{"formula": "SiO2/Si(110) structure after nitridation", "case": "Si atom (bonded to 3 Si at 2.34 to 2.37 Å; 0.0 Å from the defect's centre; 0.4 Å into the Si from the interface) at a Si dangling bond (backed by three Si, a centre of the Pb family) (charge -1; 0.4 Å into the Si from the interface) in a stack", "xc": "HSE06 ΔSCF", "remark": "atoms' shifts narrowly missed their lab check; one small model of the interface; the frozen core made Si's shifts 12% too large in test molecules", "Si 2p chemical shift relative to the same atom in the absence of the defect [eV]": -1.55}